DFT results

| crystal | theory | bulk elastic modulus [GPa] |
|---|---|---|
| olivine-type Mg₂SnS₄ | r2SCAN meta-GGA | 55 |